Calculated properties

G0W0@ωB97X-D3(BJ)//ωB97X-D3(BJ) gives gaseous GaH(OiPr) (name: hydrido(isopropoxo)gallium) (remark: not checked against measurements) a binding energy of occupied level 13, counted from the highest, with levels of like energy grouped of 15.8 eV, a binding energy of occupied level 14, counted from the highest, with levels of like energy grouped of 16.1 eV, a binding energy of occupied level 15, counted from the highest, with levels of like energy grouped of 19.4 eV, a binding energy of occupied level 16, counted from the highest, with levels of like energy grouped of 22.6 eV, a binding energy of occupied level 17, counted from the highest, with levels of like energy grouped of 24.4 eV and a binding energy of occupied level 18, counted from the highest, with levels of like energy grouped of 26.3 eV. DLPNO-CCSD(T)/CBS//B3LYP-D4 plus ωB97M-V/SMD solvation gives the aqueous reaction HF + Si(OH)2(CH2OH)(OSiH3) → SiF(OH)2(CH2OH) + SiH3(OH) (undissociated molecules at 1 mol/L in pure water, no explicit solvent) (remark: checked against only a few measurements; the continuum hydrates HF too weakly) a change in Gibbs energy on reaction at 25 °C of -29.3 kJ mol⁻¹. r²SCAN molecular dynamics gives one impact of a neutral 25 eV Ne atom on initially clean Si(100)-p(2×2) buckled-dimer surface with F at a coverage of 13.5 × 10¹⁴ cm⁻² (normally incident, aimed 0.72 Å from F at height 1.0 Å and 1.81 Å from Si at depth 0.2 Å, substrate temperature 0 K, depths relative to the highest substrate atom, negative above it) (remark: one trajectory, not a mean) an Ek(projectile) at t = 27.4 fs of 10.20 eV, an Ek(projectile) at t = 34.4 fs of 7.05 eV, an Ek(projectile) at t = 51.6 fs of 5.93 eV, an Ek(projectile) at t = 80.6 fs of 2.31 eV, an Ek(projectile) at t = 121.5 fs of 2.46 eV and an Ek(projectile) at t = 148.1 fs of 2.53 eV. DFT (r2SCAN) gives the Sc_Zr–Sc_Zr pair in monoclinic zirconium dioxide (net charge 0 e) (remark: such values missed their lab check) an initial-state O 1s core-level binding-energy shift relative to the perfect crystal (single atom 3.0 Å from the defect center, lower value of the 2 inequivalent sites at that distance) of -0.35 eV, an initial-state O 1s core-level binding energy shift relative to the pristine crystal for an atom 3.0 Å from the defect center (higher value of 2 inequivalent site types at that distance) of -0.16 eV, an O 1s EB(defective) − EB(pristine) in the initial-state picture for an atom 3.2 Å from the defect centre of -0.14 eV, an O 1s EB(defective) − EB(pristine) in the initial-state picture for an atom 3.7 Å from the defect centre of -0.11 eV, an O 1s EB(defective) − EB(pristine) in the initial-state picture for an atom 3.9 Å from the defect centre of -0.15 eV and an O 1s EB(defective) − EB(pristine) in the initial-state picture for an atom 4.0 Å from the defect centre of 0.02 eV. hybrid DFT (HSE06) gives interstitial S (Sᵢ) diffusion in disilicon dinitride oxide (Si₂N₂O) (#36) (path: the lowest for long-range travel along one line, charge -2) (remark: not checked against measurements) a migration energy ΔEm of 0.94 eV, an activation volume for migration (positive when the barrier increases with pressure) of 0.6 Å^3, a biaxial strain sensitivity of the activation energy for migration, (001) plane, tension positive of -30 meV/% and a strain sensitivity of the diffusion (migration) barrier, ∂Em/∂ε, uniaxial stress along [100], tension positive of 0 meV/%. r²SCAN+rVV10 predicts that the reaction Mg-O + HCl → Mg-Cl + H-O of one molecule with one Mg-O bond in amorphous MgSiO3 (at one 1.91 Å bond picked for a low transition state, with the attacked Mg bonded to 5 O, and the leaving O to 1 Si and 2 Mg at angles of 88° and 170° to the bond) (remark: a learned potential made the glass; other bonds change too; the molecule falls apart with no barrier; the attacked bond doesn't fully break) has a ΔZPE of reaction (vs. free molecule + bare glass) of 0.15 eV. hybrid DFT (HSE06) predicts that a Ga vacancy decorated with 2 H atoms near the Al₂O₃/GaN(0001) interface (interface 1 (Al₂O₃ on Ga-polar GaN(0001)), 3.4 Å into the GaN) (remark: one site in one model; shallow levels aren't counted; includes a wider rearrangement of the stack) has a stable charge state at the VBM of GaN of 5 e and an equilibrium charge state with EF at the conduction band edge of GaN of -1 e. LDA on r²SCAN+rVV10 geometries predicts that a substrate-free HfO₂ film 6 cation layers thick, cut parallel to the (001) plane of the antipolar Pbca crystal (indexed with a = 10.0 Å, b = 5.2 Å, c = 5.0 Å, no adsorbates, Y-doped in the first cation layer, 2 Y on Hf sites and 1 O vacancy per 52 Å² cell) (remark: not checked against measurements) has an E_sol (from bixbyite Y₂O₃, releasing m-HfO₂) of -0.341 eV per Y and a change in E_vac(dopant side) − E_vac(far side) due to doping of -1.27 eV. r²SCAN+rVV10 gives a short-circuited Ru(0001)/ZrO₂(111)/Ru(0001) capacitor with a polar Pca2_1 film (6 cation planes thick, hcp Ru strained to fit the film, abrupt single-domain model, polarization counted from cubic fluorite, with 1/2 O removed for each outermost cation at its top interface, at the bottom electrode) (remark: this method missed its lab check; includes any change in the interface's bonding) a change in electron Schottky barrier height on polarization reversal (P away from minus toward the electrode) of -0.28 eV and an effective charge-screening length l_eff of -0.036 Å. rev-vdW-DF2 predicts that outward F diffusion at NiSi(111) (Ni/Si termination) (lattice setting b < a < c, most weakly held atom of the F overlayer at 10.4 × 10¹⁴ atoms/cm² (8 per cell), the remaining atoms left on the surface, initial state the most stable site at depth 2.15–4.3 Å, final state the most stable site at depth ≤ 2.15 Å) (remark: not checked against measurements; a host atom moved far off its site; the saddle leads to a state with a displaced host atom; not the effective barrier, as the route passes a lower minimum that would trap the atom) has a saddle-point energy relative to the initial site, ZPE not included of 0.84 eV. hybrid DFT (HSE06) gives a Ga-site vacancy close to the Al₂SiO₅/GaN(0001) interface (d = 3.5 Å from interface 1 into GaN, (0001) Ga-face of GaN abutting Al₂SiO₅, NN: 4 N) (remark: one site in one model; a metastable level; this method missed its lab check) a -1/-2 CTL referenced to the VBM of amorphous Al₂SiO₅ of 2.65 eV and a separation between the amorphous Al₂SiO₅ conduction-band edge and the -1/-2 trap level, EC − Et of 3.06 eV. r²SCAN+rVV10 predicts that the band of the N-C stretch of CH2 bonded to C and N (mixed with the C-C stretch of CH3 bonded to C; 2 modes per cell) at the reacting site after the step O-H* + Hf(NEtMe)4 → O-Hf(NEtMe)3* + HNEtMe on amorphous SiO₂ surface carrying 4.1 × 10¹⁴ OH/cm² (1.5 nm² supercell) (remark: such values missed their lab check in r2SCAN+rVV10; one small patch, and a learned potential made the glass; the product may have lower forms) has an intensity-weighted harmonic frequency ΣI_iω_i/ΣI_i of 884 cm^-1 and a ν̃_harm with H replaced by ²H of 737 cm^-1. DFT (r2SCAN) predicts that He trapped at a vacancy of Ti in TiC (Fm-3m) (He next to 5 Ti and 14 C, host C displaced off the lattice sites) has a d_min(He-Ti) of 2.35 Å, a d_min(He-C) of 2.44 Å, an off-centre distance of helium from the closest ideal carbon site (vacated) of 0.01 Å and a He displacement from the center of the nearest Ti vacancy of 2.2 Å. rev-vdW-DF2 gives the reaction CH3CH2I* → C2H5* + I* on Mo(110) precovered with 3.6 PF3 per nm² (1.12 nm² cell) (remark: further bonds break past the saddle) a length of the breaking C-I bond in the transition state of 2.85 Å, a ν‡ (magnitude of the imaginary frequency, fixed slab) of 64 cm^-1, a net adsorbate charge at the transition state from Bader analysis of -0.16 e and an E_ZPE(TS) − E_ZPE(IS) of -0.12 eV. PBEsol ΔSCF on HSE06 geometries gives a Si atom (bonded to 3 N at 1.76 to 1.87 Å and 1 Si at 2.50 Å; 2.1 Å from the defect's centre; 1.1 Å into the amorphous Si3N4 from the interface) at an N vacancy (charge -1; 1.2 Å into the amorphous Si3N4 from the interface) in a stack of Si₃N₄/Si(111) (remark: atoms' shifts narrowly missed their lab check; one small model of the interface; the frozen core made Si's shifts 12% too large in test molecules) a Si 2p binding energy shift with respect to the same atom without the defect of -1.77 eV, a Si 2p core-level shift in the initial-state approximation, with respect to the same atom in the absence of the defect of -1.10 eV and a ΔEB^final(Si 2p), screening term only, vs. the same atom without the defect of -0.67 eV. rev-vdW-DF2 on r²SCAN+rVV10 geometries gives one NO molecule in As₂Se₃ in non-crystalline form (most favorable site in one cell, center to nearest glass atom 2.76 Å before insertion, shortest contact after insertion 2.90 Å for N–Se) (remark: not checked against measurements; a learned potential made the glass; the search can miss sites where the gas takes an electron or reacts) a dissolution energy (referenced to the free gas, negative if favorable) of -0.42 eV. ωB97X-D3(BJ) predicts that the transition state of the gas-phase ligand exchange SiH2I2 + AlI3 → SiHI3 + AlHI2 (singlet path) has a d(Si–H) of the breaking bond of 1.86 Å, a bond order (Mayer) of the Si–H bond undergoing cleavage of 0.30, a d(Al–I) of the breaking bond of 2.63 Å, a bond order (Mayer) of the Al–I bond undergoing cleavage of 0.63, a bond-forming Si···I distance of 2.54 Å and a Mayer bond index for the forming Si-I bond of 0.89. ωB97M-V/SMD//B3LYP-D4 predicts that the first intermediate formed when OH⁻ cleaves the Si-Si bond of SiH₂(SiH₃)-SiH₃ (a cluster model of silicon) in aqueous solution (6 further explicit waters, etchant at 1 mol/L, associative path; at this point: adduct) has a Wiberg bond order (WBO) of the silicon–silicon bond to the leaving group of 0.75, an IAO net charge q(Si) of the central atom of 0.53 e, an IAO-derived partial atomic charge on the Si being displaced of 0.14 e and a Wiberg bond index of the newly formed Si–O bond of 0.39. DFT (r2SCAN) predicts that an extra B atom in amorphous Ru80P20 (relaxed from the largest voids, mean over sites) (remark: a learned potential made the glass) has a QB(B) at the TS of the lowest-Ea hop of 0.03 e, a volume enclosed by the zero-flux surfaces around B at the lowest-barrier hop's saddle point of 6.9 Å^3, an on-site magnetic moment of boron at the saddle point of the lowest-activation-energy hop of 0 Bohr magnetons and a distance from B to its nearest atom at the easiest hop's saddle of 2.02 Å. RPBE on r²SCAN geometries gives Ga impurity in ruthenium monosilicide (RuSi) (#221) (rich limits from the elemental reference phases or the onset of spontaneous vacancy formation, neglecting secondary compound phases) (remark: not checked against measurements; this route is in doubt) an equilibrium activation energy for diffusion by the interstitial mechanism, relative to its most stable site (Ru-rich limit) of 7.61 eV and an equilibrium activation energy for diffusion by the interstitial mechanism, relative to its most stable site (Si-rich limit) of 7.14 eV. RPBE//rev-vdW-DF2 predicts that the reaction Ni(CH2CHCH2)2* → Ni(CH2CHCH2)(CH2CHCH)* + H* on Al/Ni-terminated NiAl(110) precovered with 2.1 CH3CH(CH2)CH3 per nm² (0.94 nm² cell) (remark: the reactant is unbound in this method, so this means little) has an ETS − EIS, with the adsorbed reactant as initial state of 0.26 eV. DFT-PBEsol gives wurtzite MgO in which 4 Mg atoms are replaced by Zn, in 16 formula units (1 SQS cell, stress = 0) (remark: not checked against measurements; the wurtzite cell's phonons weren't tested) an energy relative to the rock-salt phase of 79.8 meV per formula unit. r²SCAN+rVV10//rev-vdW-DF2 predicts that cyclo[CH(SiH₃)CHCHCHCH]* → Cp(ads) + SiH₃* on the Si-terminated (110) surface of Mo₅Si₃ (remark: not checked against measurements) has a ΔrE for separately adsorbed species of -0.29 eV. a mean-field microkinetic model on optB88-vdW//rev-vdW-DF2 (worse than guessing on published processes) predicts that thermal ALD of Ni2Si on Ni-terminated δ-Ni2Si(100) (axes b < a < c) from NiCp2, then SiH4, then H2 (doses: 10 Pa for 2 s then 100 Pa for 10 s then 100 Pa for 10 s, with 5 s purges) (remark: this model missed its lab check; the model has no sink for the precursor's carbon, so any that stays limits growth; saturation is unsure, as dense layers rebuild the surface; self-limited growth, off the film's composition) has a net growth per cycle (GPC) of Ni at 100 °C of 0.86 atoms/nm² and a net growth per cycle (GPC) of Si at 100 °C of 1.7 atoms/nm². ωB97X-D3(BJ) predicts that the first-order saddle point on the gas-phase protolysis pathway from Sn(OH)₃Cl + H₂O to Sn(OH)₄ + HCl (S = 0 pathway) has a bond-forming H···Cl distance of 1.47 Å and a Mayer bond index for the forming H-Cl bond of 0.62. rev-vdW-DF2 gives the reaction SiH3N(CH3)2* → SiH2N(CH3)2* + H* on Si-terminated tetragonal MoSi2(112) precovered with 2.4 (CH3)3CN per nm² (1.65 nm² cell) a length of the breaking Si-H bond in the transition state of 1.83 Å, a ν‡ (magnitude of the imaginary frequency, fixed slab) of 318 cm^-1, a net adsorbate charge at the transition state from Bader analysis of -0.30 e and an E_ZPE(TS) − E_ZPE(IS) of -0.05 eV. HISS + one-dimensional multiphonon theory with HSE06 coupling gives a Co_In center in bixbyite indium(III) oxide (In site surrounded by 6 O atoms averaging 2.18 Å away, m_tot(q = 0) = 4 μB, m_tot(q = -1) = 3 μB) (remark: the carrier changes its orbital on the way; a real capture probably passes through an excited state; other routes probably dominate; such values missed their lab check badly, and real capture can be far faster) a σn (direct multiphonon, 300 K, q = 0) of 3.7e-20 cm². LAK on r²SCAN geometries gives an In atom (bonded to 6 O; 3.55 Å from the defect) at interstitial H (charge -1; as H on metal; nearest metals Ga at 1.6 Å, In at 2.3 Å, In at 2.9 Å, In at 3.5 Å and In at 3.6 Å) in amorphous oxide of In and Ga in the atomic ratio 2:1 (remark: such values missed their lab check, which had only other elements; a learned potential made the glass; usually not the lowest form at this charge; includes a lasting rearrangement of the glass; the sign means little, as η is near 1) a ¹¹⁵In NQCC (C_Q) of -194 MHz. RPBE + transition-state theory with a kT/h prefactor gives O vacancy in the vicinity of the a-SiO₂/a-Y₂O₃ interface (1.3 Å into the amorphous Y2O3 from interface 1, total charge 0, reaction: among the atoms of the O vacancy + H2, a step that breaks Y-O, Y-H, Y-O and Y-H and forms Y-H, Y-O, Y-H and Y-H) (remark: one path at one site in one model; a more direct path may be much lower; an end point may not be fully relaxed; more than one step, with one saddle converged; the path dips below its end; not checked against measurements) a log10 kr (s⁻¹, ZPE-corrected, T = 125 °C) of -1.0 and a log10 kr (s⁻¹, ZPE-corrected, T = 400 °C) of 4.9. DFT (r2SCAN) gives a Ga atom (bonded to 5 O; to 4 O without the defect; 3.58 Å from the defect) at an O vacancy (charge 0; the missing O was bonded to 3 Ga; nearest metals Ga at 1.6 Å, Ga at 2.0 Å, Ga at 2.1 Å, In at 3.3 Å and Ga at 3.4 Å) in amorphous oxide of In and Ga in the atomic ratio 1:2 (remark: not checked against measurements; a learned potential made the glass; includes a lasting rearrangement of the glass; with the core hole its sign may differ) an initial-state ΔBE(Ga 1s) vs. the Ga mean in the defect-free film of -0.25 eV and an initial-state ΔBE(Ga 1s) vs. the same atom without the defect of -0.18 eV. TASK gives an Al vacancy close to the SiO₂/Al₀.₂₅Ga₀.₇₅N interface for the two polar orientations of Al₀.₂₅Ga₀.₇₅N (depth 3.9 Å in Al₀.₂₅Ga₀.₇₅N, interface 2 = N-polar (0001̄) Al₀.₂₅Ga₀.₇₅N meeting SiO₂, 4 N nearest neighbours) (remark: one site in one model; a broken-symmetry spin state; the same calculation in HSE06 missed its lab check) a spacing of the (q/q−1) and (q+1/q) charge transition levels, U_eff = ε(q/q−1) − ε(q+1/q), at q = 0 of 1.07 eV. DD-PBE0 on HSE06 geometries predicts that interstitial H complexed with vanadium incorporated on the Si sublattice in 4H-silicon carbide (#186) (4H polytype, charge -1, spin 1/2, on the hexagonal site of Si, about Cs symmetry, nucleus: C with 3 Si at 1.85 Å and 1 V at 2.07 Å, 2.07 Å from the atom with the most spin) (remark: a mean over unlike nuclei or directions) has an isotropic ¹³C hyperfine coupling constant of -12.1 MHz, a dipolar ¹³C hyperfine coupling constant T (A∥ = a_iso + 2T) of -1.42 MHz and a N↑ − N↓ in the atom's Voronoi cell of 0.008 electrons.